PBE0-D3(BJ)//ωB97X-D3(BJ) run on an intermediate of the gas-phase ligand exchange BBr3 + Al(N(CH3)2)3 → BBr2N(CH3)2 + Al(N(CH3)2)2Br, singlet, with both the old and the new bonds (remark: not checked against measurements) finished: ΔH_298 with respect to the isolated reactants = -182.4 kJ mol⁻¹
PBE0-D3(BJ)//ωB97X-D3(BJ) run on reactant complex for gas-phase oxidative addition of CH₄ to Ru(CH₂CHCH₂)₂ to give RuH(CH₂CHCH₂)₂(CH₃), S = 0 (remark: not checked against measurements) finished: ΔH_298 with respect to the isolated reactants = -31.5 kJ mol⁻¹
PW6B95-D3(BJ)//ωB97X-D3(BJ) run on the reactant complex of the gas-phase ligand exchange Ir(Me-amd)(CO)2 + SiH2Cl2 → IrCl(CO)2 + SiH2ClN(C(CH3)(NCH3))(CH3), singlet; Me-amd: N,N'-dimethylacetamidinate (remark: not checked against measurements) finished: ΔH_298 with respect to the isolated reactants = -26.4 kJ mol⁻¹
PW6B95-D3(BJ)//ωB97X-D3(BJ) run on product-side complex in the gas-phase protolytic ligand exchange GaF₂I + HI → GaFI₂ + HF, S = 0 (remark: not checked against measurements) finished: ΔH_298 with respect to the isolated reactants = -73.0 kJ mol⁻¹
r2SCAN-D4//ωB97X-D3(BJ) run on reactant complex of the gas-phase protolysis Al(CH3CH(CH3)O)(CH3)2 + CH3CH2OH → Al(CH3CH(CH3)O)(CH3CH2O)(CH3) + CH4, S = 0 (remark: not checked against measurements) finished: ΔH_298 with respect to the isolated reactants = -89.1 kJ mol⁻¹
ωB97M-V//ωB97X-D3(BJ) run on the reactant complex of the gas-phase abstraction ScBr3 + CH3 → ScBr2 + CH3Br, doublet (remark: not checked against measurements) finished: ΔH_298 with respect to the isolated reactants = -53.8 kJ mol⁻¹
PW6B95-D3(BJ)//ωB97X-D3(BJ) run on prereaction complex for the ligand exchange TiH₃F(g) + AlH₃(g) → TiH₄(g) + AlH₂F(g), S = 0 (remark: not checked against measurements) finished: ΔH_298 with respect to the isolated reactants = -154.3 kJ mol⁻¹
r2SCAN-D4//ωB97X-D3(BJ) run on the reactant complex of the gas-phase protolysis BBr3 + (CH3)2NNH2 → BBr2NHN(CH3)2 + HBr, singlet (remark: not checked against measurements) finished: ΔH_298 with respect to the isolated reactants = -134.9 kJ mol⁻¹
PW6B95-D3(BJ)//ωB97X-D3(BJ) run on prereaction complex for the ligand exchange Si(CH₃)₃(OCH₃)(g) + Al(CH₃)₃(g) → Si(CH₃)₄(g) + Al(CH₃O)(CH₃)₂(g), S = 0 (remark: not checked against measurements) finished: ΔH_298 with respect to the isolated reactants = -82.3 kJ mol⁻¹
PW6B95-D3(BJ)//ωB97X-D3(BJ) run on encounter complex in the gas-phase protolytic reaction of W(OH)₃Cl₃ with H₂O yielding W(OH)₄Cl₂ and HCl, S = 0 (remark: not checked against measurements) finished: ΔH_298 with respect to the isolated reactants = -46.9 kJ mol⁻¹
PBE0-D3(BJ)//ωB97X-D3(BJ) run on reactant complex of the gas-phase abstraction Mo((CH3)3CN)2(N(CH3)2)2 + H → Mo((CH3)3CN)2(CH3NCH2)(N(CH3)2) + H2, doublet spin state (remark: not checked against measurements) finished: ΔH_298 with respect to the isolated reactants = -3.5 kJ mol⁻¹
PBE0-D3(BJ)//ωB97X-D3(BJ) run on the reactant complex of the gas-phase protolysis SnCl4 + (CH3)2NNH2 → Sn(CH3N(CH3)NH)Cl3 + HCl, singlet (remark: not checked against measurements) finished: ΔH_298 with respect to the isolated reactants = -78.7 kJ mol⁻¹
PBE0-D3(BJ)//ωB97X-D3(BJ) run on the reactant complex of the gas-phase addition MoO2Cl2 + HCOOH → MoO(HCOO)(OH)Cl2, singlet (remark: not checked against measurements) finished: ΔH_298 with respect to the isolated reactants = -45.2 kJ mol⁻¹
PW6B95-D3(BJ)//ωB97X-D3(BJ) run on encounter complex in the gas-phase protolytic reaction of BCl(OH)₂ with H₂O yielding B(OH)₃ and HCl, S = 0 (remark: not checked against measurements) finished: ΔH_298 with respect to the isolated reactants = -27.4 kJ mol⁻¹
PBE0-D3(BJ)//ωB97X-D3(BJ) run on reactant complex of the gas-phase abstraction Rh(MeCp)(chd) + Br → Rh(cyclo[CH2CHCHCHCHCH])(MeCp) + HBr, doublet; chd: 1,3-cyclohexadiene (remark: not checked against measurements) finished: ΔH_298 with respect to the isolated reactants = -135.4 kJ mol⁻¹
PBE0-D3(BJ)//ωB97X-D3(BJ) run on reactant complex of the gas-phase abstraction Pt(CH3)2(cod) + Br → Pt(CH2)(CH3)(cod) + HBr, doublet; cod: 1,5-cyclooctadiene (remark: not checked against measurements) finished: ΔH_298 with respect to the isolated reactants = -106.2 kJ mol⁻¹
PBE0-D3(BJ)//ωB97X-D3(BJ) run on an intermediate of the gas-phase silylation RuF5 + Si2Cl6 → Ru(SiCl3)F4 + SiCl3F, quartet, whose only reacting bonds are the old Ru-F and the new Si-F (remark: not checked against measurements) finished: ΔH_298 with respect to the isolated reactants = -111.6 kJ mol⁻¹
PW6B95-D3(BJ)//ωB97X-D3(BJ) run on intermediate of the gas-phase ligand exchange Rh(acac)(cod) + AlI3 → Rh(cod)I + Al(acac)I2, singlet, with both the old and the new bonds; acac: acetylacetonate, cod: 1,5-cyclooctadiene (remark: not checked against measurements) finished: ΔH_298 with respect to the isolated reactants = -151.7 kJ mol⁻¹
PW6B95-D3(BJ)//ωB97X-D3(BJ) run on reactant-side complex in the gas-phase protolytic ligand exchange SnCl₄ + HN(CH₃)₂ → Sn(N(CH₃)₂)Cl₃ + HCl, S = 0 (remark: not checked against measurements) finished: ΔH_298 with respect to the isolated reactants = -75.4 kJ mol⁻¹
ωB97M-V//ωB97X-D3(BJ) run on the reactant complex of the gas-phase protolysis ScBr3 + H2O2 → Sc(OOH)Br2 + HBr, singlet (remark: not checked against measurements) finished: ΔH_298 with respect to the isolated reactants = -115.2 kJ mol⁻¹
PW6B95-D3(BJ)//ωB97X-D3(BJ) run on encounter complex in the gas-phase protolytic reaction of Rh(OH)Cl₂ with H₂O yielding Rh(OH)₂Cl and HCl, S = 0 (remark: not checked against measurements; a ground state's spin is unsure) finished: ΔH_298 with respect to the isolated reactants = -84.8 kJ mol⁻¹
r2SCAN-D4//ωB97X-D3(BJ) run on product complex of the gas-phase abstraction Cu(acac)2 + O → Cu(CH3C(O)CHC(CH2)O)(acac) + OH, quartet; acac: acetylacetonate (remark: not checked against measurements) finished: ΔH_298 with respect to the isolated reactants = -98.3 kJ mol⁻¹
PW6B95-D3(BJ)//ωB97X-D3(BJ) run on intermediate in the gas-phase ligand-exchange reaction RhCl₃ + GeH₄ → RhHCl₂ + GeH₃Cl, 2S+1 = 1, sole reacting bonds present: Rh–Cl (reactant side), Rh–H (product side) (remark: not checked against measurements; a ground state's spin is unsure) finished: ΔH_298 with respect to the isolated reactants = -83.8 kJ mol⁻¹
PW6B95-D3(BJ)//ωB97X-D3(BJ) run on reactant complex of the gas-phase abstraction WH2Cp2 + Br → WHCp2 + HBr, doublet spin state (remark: not checked against measurements; strong spin-orbit coupling is left out) finished: ΔH_298 with respect to the isolated reactants = -124.0 kJ mol⁻¹
PW6B95-D3(BJ)//ωB97X-D3(BJ) run on reactant complex of the gas-phase abstraction Ru(cymene)(tmm) + F → Ru(cyclo[C(C(CH3)2)CHCHC(CH3)CHCH])(tmm) + HF, doublet; cymene: p-cymene, tmm: trimethylenemethane (remark: not checked against measurements) finished: ΔH_298 with respect to the isolated reactants = -220.5 kJ mol⁻¹
r2SCAN-D4//ωB97X-D3(BJ) run on reactant complex of the gas-phase protolysis Rh(EtCp)(chd) + HCOOH → Rh(HCOO)(chd) + EtCpH, singlet; EtCpH: 1-ethylcyclopentadiene, chd: 1,3-cyclohexadiene (remark: not checked against measurements) finished: ΔH_298 with respect to the isolated reactants = -33.0 kJ mol⁻¹
r2SCAN-D4//ωB97X-D3(BJ) run on the product complex of the gas-phase ligand exchange Sc(MeCp)3 + Al(CH3)3 → Sc(MeCp)2(CH3) + Al(MeCp)(CH3)2, singlet (remark: not checked against measurements) finished: ΔH_298 with respect to the isolated reactants = -69.2 kJ mol⁻¹
PW6B95-D3(BJ)//ωB97X-D3(BJ) run on the product complex of the gas-phase ligand exchange Pt(CH3)2(cod) + AlH(CH3)2 → PtH(CH3)(cod) + Al(CH3)3, singlet; cod: 1,5-cyclooctadiene (remark: not checked against measurements) finished: ΔH_298 with respect to the isolated reactants = -102.4 kJ mol⁻¹
r2SCAN-D4//ωB97X-D3(BJ) run on RuCl₂(CO)₃···SiH₃N(CH₃)₂ reactant complex on the gas-phase ligand-exchange pathway to Ru(N(CH₃)₂)Cl(CO)₃ + SiH₃Cl, S = 0 (remark: not checked against measurements) finished: ΔH_298 with respect to the isolated reactants = -125.2 kJ mol⁻¹
ωB97M-V//ωB97X-D3(BJ) run on product complex (PC) for the ligand exchange Ga(CH₃)₂F(g) + Al(CH₃)₃(g) → Ga(CH₃)₃(g) + Al(CH₃)₂F(g), S = 0 (remark: not checked against measurements) finished: ΔH_298 with respect to the isolated reactants = -147.7 kJ mol⁻¹
PBE0-D3(BJ)//ωB97X-D3(BJ) run on reactant complex of the gas-phase abstraction Co(Me-amd)2 + H → Co(CH3NC(CH2)NCH3)(Me-amd) + H2, quintet; Me-amd: N,N'-dimethylacetamidinate (remark: not checked against measurements) finished: ΔH_298 with respect to the isolated reactants = -2.4 kJ mol⁻¹
PBE0-D3(BJ)//ωB97X-D3(BJ) run on the product complex of the gas-phase ligand exchange HfI4 + Zn(C2H5)2 → Hf(C2H5)I3 + Zn(C2H5)I, singlet (remark: not checked against measurements) finished: ΔH_298 with respect to the isolated reactants = -66.0 kJ mol⁻¹